Simulation summary

transition-state theory on r²SCAN+rVV10 predicts that HfCl4 adsorbed on a full inhibitor layer of aniline (bound by aniline → C6H6N* + ½ H2; 3.7 per nm²) on clean copper (110) surface (10 Pa gas pressure, 1.08 nm² cell) (remark: not checked against measurements; with estimated vibrations) has a log10 θ_eq of the intact molecule at 250 °C, neglecting reactions of -7.1.
transition-state theory on r²SCAN+rVV10 gives tricarbonyl(trimethylenemethane)ruthenium adsorbed on a full inhibitor layer of (dimethylamino)dimethyl(3,3,3-trifluoropropyl)silane (bound by SiMe2(C2H4CF3)(NMe2) + H* → SiC5H10F3* + C2H7N; 2.1 per nm²) on amorphous SiO₂ with 4.1 OH per 100 Å² of surface (10 Pa gas pressure, 1.45 nm² cell) (remark: not checked against measurements; one patch of a glass that a learned potential made; the slab has a lower form; with estimated vibrations) a log10 θ_eq of the intact molecule at 250 °C, neglecting reactions of -8.3.
transition-state theory on optB88-vdW//r²SCAN+rVV10 gives tetrakis(dimethylamido)hafnium adsorbed on a full inhibitor layer of CF3C2H4SH (bound by CF3C2H4SH → C3H4SF3* + ½ H2; 5.7 per nm²) on clean ruthenium (0001) surface (10 Pa gas pressure, 1.57 nm² cell) (remark: not checked against measurements; with estimated vibrations) a log10 θ_eq of the intact molecule at 250 °C, neglecting reactions of -9.1.
transition-state theory on optB88-vdW//r²SCAN+rVV10 predicts that Mo(CO)6 adsorbed on amorphous HfO₂ with no terminating surface groups (10 Pa gas pressure, 1.19 nm² cell) (remark: not checked against measurements; one patch of a glass that a learned potential made) has a log10 θ_eq of the intact molecule at 250 °C, neglecting reactions of -4.1.
transition-state theory on optB88-vdW//r²SCAN+rVV10 gives MoCl5 adsorbed on a full inhibitor layer of iodoethane (bound by EtI → C2H5* + I*; 1.7 per nm²) on clean TiN(100) (10 Pa gas pressure, 1.78 nm² cell) (remark: not checked against measurements; its electronic state is in doubt; the inhibitors move aside, over an unknown barrier; with estimated vibrations) a log10 θ_eq of the intact molecule at 400 °C, neglecting reactions of 0.0.
transition-state theory on optB88-vdW//r²SCAN+rVV10 gives trichloro(cyclopentadienyl)hafnium adsorbed on a full inhibitor layer of butanethiol (bound by BuSH → C4H9S* + ½ H2; 6.1 per nm²) on clean tungsten (110) surface (10 Pa gas pressure, 1.48 nm² cell) (remark: not checked against measurements; with estimated vibrations) a log10 θ_eq of the intact molecule at 250 °C, neglecting reactions of -10.5.
transition-state theory on rev-vdW-DF2//r²SCAN+rVV10 predicts that WOCl4 adsorbed on a full inhibitor layer of (dimethylamino)trimethylsilane (bound by SiMe3(NMe2) + H* → SiC3H9* + C2H7N; 2.7 per nm²), less one molecule per cell, on amorphous Al2O3 with 7.2 OH per nm² (1.11 nm² cell, gas at 10 Pa) (remark: not checked against measurements; one patch of a glass that a learned potential made; the adsorbed precursor has a lower state, perhaps behind a barrier; the slab has a lower form; with estimated vibrations) has a log10 θ_eq of the intact molecule at 400 °C, neglecting reactions of -5.4.